crystal  system  theory  remark  O–O bond length [Å]  vertical offset Δz from the highest non-H atom of the pre-adsorption surface [Å]
α-cristobalite SiO₂(101) slab with single (Q3) silanols at a coverage of 4.9 nm⁻²  O atom (in C2H6AlO3; bonded to 2 O) of the adsorbed product of the step O-AlMe2* + O3 → O-AlMe(CH2-OOOH)* (earlier: AlMe3 monomer binds at O-H and loses Me as CH4), coverage = 0.61/nm2  r2SCAN+rVV10  the product may have lower forms  1.43  2.1